Task: estimate the LAK on r2SCAN geometries result for an O atom (bonded to 1 Ga and 2 Zn; 2.86 Å from the defect) at an O vacancy holding two H (charge +2; as one H on metal and a hydroxyl; the missing O was bonded to 3 In and 1 Zn; nearest metals Zn at 1.7 Å, In at 2.2 Å, In at 2.3 Å, In at 2.5 Å and Zn at 3.0 Å) in amorphous InGaZnO₄ (a-InGaZnO₄) (remark: such values missed their lab check; a learned potential made the glass).
Answer: ¹⁷O quadrupole coupling C_Q (eQV_zz/h) 3.25 MHz